Q: What does PBEsol give for BaMoF6 in R-3 (+3.38% shear strain between [11-20] and [0001])?
A: The total magnetic moment per atom is 0.25 μ_B/atom.

Task: estimate the PBEsol result for strontium hexafluoroplumbate(IV) in R-3.
Answer: mass density 4.082 g cm⁻³, mean distance to the closest neighbouring atom 2.122 angstrom, unit-cell parameter a 6.090 angstrom, unit-cell parameter c 15.54 angstrom and average distance from the Pb site to its 6 nearest neighbors 2.083 angstrom

Q: What does SCAN give for Ba2PtCu in Amm2 (remark: doubtful: it includes the strain energy of another functional's geometry)?
A: The E_f is -0.51 eV atom⁻¹.

Q: What does r2SCAN give for RhZn2Ga in P21/m?
A: The min. Zn–1NN distance is 2.423 angstrom and the distance from zinc to the furthest atom in its first coordination sphere is 2.865 angstrom.

Q: What does BEEF-vdW give for HfTiNi2Cu2In2 in P-4m2 (P-4m2 order with 33% unlike pairs)?
A: The average DOS within approximately ±0.4 eV of the Fermi level is 0.509 states/eV per atom.

Task: estimate the PBEsol result for Li3LaAg4 in R-3m.
Answer: E_f -0.17 eV atom⁻¹

Q: What does r2SCAN+rVV10 give for VW3Se5Te3 in P3m1?
A: The atomic volume is 22.6 A^3/atom.

Task: estimate the HSE06 result for Cs4NiO4 in C2/m.
Answer: largest on-site spin moment 1.023 Bohr magnetons

Task: estimate the r2SCAN+rVV10 result for CrBO4 in I-4.
Answer: electron effective mass 3.84 m₀

Q: What does PBEsol give for gallium monosulfide in Pnnm (started as P21/c)?
A: The energy difference ΔE with respect to the Pnnm phase is -0.010 meV atom⁻¹.

Q: What does HSE06 give for MnRu4Si3 in I4/mmm?
A: The E_f is -0.74 eV atom⁻¹.

Q: What does r2SCAN+rVV10 give for tungsten(IV) oxide in Pbcn?
A: The average DOS within approximately ±0.4 eV of the Fermi level is 0.247 states/eV per atom.